Crystal & Symmetry & System & Theory & Result \\
\hline
PtSSe & P3m1 & - & r2SCAN+D4 & density 8.43 g/cm³; E_hull (compound itself excluded from the hull) 11 meV per atom \\
cesium nickel oxide Cs2NiO3 & Cmcm & - & r2SCAN+U & density 5.43 g/cm³; E_hull (compound itself excluded from the hull) 127 meV per atom \\
potassium platinum selenide KPt2Se3 & R-3m & - & r2SCAN+rVV10 & density 7.41 g/cm³; E_hull (compound itself excluded from the hull) -35 meV per atom; E_coh per atom 4.26 eV/atom \\
lanthanum bismuth sulfide LaBiS3 & Pnma & - & r2SCAN & density 5.82 g/cm³; E_hull (compound itself excluded from the hull) 23 meV per atom; E_coh per atom 4.47 eV/atom \\
CrWCl6 & P-31m & - & r2SCAN+U & density 3.48 g/cm³; E_hull (compound itself excluded from the hull) 40 meV per atom \\
magnesium indium titanium oxide MgIn2TiO6 & Pmmn & - & r2SCAN+U & density 5.55 g/cm³; E_hull (compound itself excluded from the hull) 32 meV per atom \\
copper mercury sulfide Cu2HgS2 & C2 & - & r2SCAN & density 6.59 g/cm³; E_coh per atom 3.03 eV/atom \\
cesium cobalt oxide CsCoO3 & P63/mmc & - & r2SCAN & density 4.87 g/cm³; E_hull (compound itself excluded from the hull) 90 meV per atom; E_coh per atom 3.98 eV/atom; N(EF) 0.46 per eV per atom \\
yttrium magnesium hydride Y4MgH6 & I4/mmm & - & r2SCAN & density 3.97 g/cm³; E_hull (compound itself excluded from the hull) 7 meV per atom; E_coh per atom 3.59 eV/atom; N(EF) 0.28 per eV per atom \\
rubidium cobalt fluoride RbCoF4 & P4/mbm & - & r2SCAN & density 4.06 g/cm³; E_hull (compound itself excluded from the hull) -18 meV per atom; E_coh per atom 4.03 eV/atom \\
lanthanum gadolinium gold germanide LaGdAu2Ge2 & P3m1 & - & r2SCAN & density 10.20 g/cm³; E_coh per atom 4.69 eV/atom; N(EF) 0.157 per eV per atom \\
rubidium magnesium hafnium fluoride RbMgHfF7 & Cmcm & - & r2SCAN & density 4.97 g/cm³; E_hull (compound itself excluded from the hull) 6 meV per atom; E_coh per atom 5.34 eV/atom \\
LuOs2 & P63/mmc & - & LDA & density 18.45 g/cm³; N(EF) 0.98 per eV per atom \\
Ca2O3(BrO3)3 & P1 & - & r2SCAN & density 3.43 g/cm³; E_hull (compound itself excluded from the hull) 129 meV per atom; E_coh per atom 3.18 eV/atom \\
Hf2N2Se & P-3m1 & - & PBE & density 10.13 g/cm³; E_coh per atom 6.80 eV/atom \\
calcium iron silicide CaFe2Si2 & I4/mmm & - & r2SCAN & density 4.42 g/cm³; E_coh per atom 4.50 eV/atom; N(EF) 0.39 per eV per atom \\
Al2V4O13 & C2/m & - & PBE & density 1.83 g/cm³; E_hull (compound itself excluded from the hull) 18 meV per atom; E_coh per atom 6.14 eV/atom \\
Rb-Au-Sn compound Rb5AuSn4 & I-4 & - & r2SCAN & density 4.14 g/cm³; E_hull (compound itself excluded from the hull) 39 meV per atom; E_coh per atom 2.35 eV/atom \\
tantalum molybdenum carbide TaMoC & P21/c & - & r2SCAN & density 12.24 g/cm³; E_coh per atom 7.47 eV/atom; N(EF) 0.47 per eV per atom \\
potassium barium strontium arsenide K2BaSrAs2 & P-6m2 & - & r2SCAN+rVV10 & density 4.03 g/cm³; E_coh per atom 3.02 eV/atom \\
iron nickel silicide FeNiSi2 & R3 & - & r2SCAN & density 6.57 g/cm³; E_hull (compound itself excluded from the hull) -2 meV per atom; E_coh per atom 5.05 eV/atom; N(EF) 0.17 per eV per atom \\
B2 LiMg & Pm-3m & - & r2SCAN & density 1.28 g/cm³; E_hull (compound itself excluded from the hull) -11 meV per atom; E_coh per atom 1.70 eV/atom; N(EF) 0.39 per eV per atom \\
LaNO2Tc & P212121 & - & r2SCAN & density 7.48 g/cm³; E_hull (compound itself excluded from the hull) 69 meV per atom; E_coh per atom 6.24 eV/atom; N(EF) 0.28 per eV per atom \\
tantalum tungsten carbide TaW4C5 & R-3m & no spin & r2SCAN & density 15.46 g/cm³; E_coh per atom 7.96 eV/atom; N(EF) 0.33 per eV per atom \\